Calculated properties

hybrid DFT (HSE06) run on iridium nitride IrN2 [No. 14], strontium on the iridium site, substituted fraction x = 1/12 (remark: doubtful: it includes the strain energy of another functional's geometry) finished: substitutional energy = 2.81 eV